Calculated properties

r²SCAN+rVV10 run on K2PtCl6-type rubidium hafnium chloride(111), 5.8 Å film finished: calculated minimum direct band gap = 4.739 eV
TM run on Ni2CoIr12 in I4/m finished: electronic DOS in a window of about ±0.4 eV centered on the Fermi energy = 1.099 states/eV per atom, near-EF spin polarization = -3.47 %, max. atomic spin moment ms = 1.646 μ_B